Calculated properties

When Sc$_4$SnGeO$_4$ (space group Cmmm) is calculated with hybrid DFT (HSE06), the calculated bandgap energy is 0.00 eV.